Simulation summary

clean 2×1-reconstructed Si(001) surface, band of the scissor of SiH2 bonded to Si (mixed with the scissor of SiH2 bonded to Ge and Si; one mode per cell) at the reacting site after the step Si2H6(g) → Si2H5* + H* (at the two atoms of one dimer (bare Si and bare Ge)), in-plane cell area of 2.4 nm²; PBEsol (remark: not checked against measurements; the product may have lower forms); absolute IR intensity A per cell (E-field perpendicular to the surface) 1.0 km/mol
(101) surface of α-cristobalite SiO2 with 4.9 Q³ silanols/nm², band of the bend of OH bonded to Si (mixed with the Si-O stretch of OH bonded to Si; motion of the slab's own bonds; 4 modes per cell) at the reacting site before the step O-H* + SiMe2(NMe2)2 → O-SiMe(NMe2)2* + CH4, in-plane cell area of 1.6 nm²; PBEsol (remark: not checked against measurements); absolute IR intensity A per cell (E-field perpendicular to the surface) 85 km/mol